[r2SCAN+rVV10] RbPaAs2 (R-3m): electron band mass = 7.50 m_0
[r2SCAN meta-GGA] TaRuAs (F4̄3m, no. 216): electron band mass = 0.33 m_0
[r2SCAN meta-GGA] Tl₃BiNp₂O₉ (P3̄m1, no. 164): electron band mass = 3.80 m_0
[r2SCAN meta-GGA] Na2In2S3 (C2/m): electron band mass = 0.30 m_0
[r2SCAN+rVV10] K₂FeSe₂ (Ibam, no. 72): electron band mass = 2.90 m_0
[r2SCAN+U] KNiAsO₄·H₂O (Pmn2₁, no. 31): electron band mass = 0.48 m_0
[r2SCAN meta-GGA] SrRhRuO₆ (P312, no. 149): electron band mass = 1.30 m_0
[r2SCAN meta-GGA] Na₂VPN₄ (I4̄, no. 82): electron band mass = 2.70 m_0
[r2SCAN meta-GGA] Sr₃YbRhO₆ (R3̄c, no. 167): electron band mass = 43.00 m_0
[r2SCAN+rVV10] C₁₄H₁₀S₅ (P1̄, no. 2): electron band mass = 2.20 m_0
[r2SCAN+rVV10] C₁₄H₁₄CdN₆O₃S₂ (C2/c, no. 15): electron band mass = 7.80 m_0
[r2SCAN meta-GGA] K₂Cu₂(SO₄)₃ (P2₁2₁2₁, no. 19): electron band mass = 37.00 m_0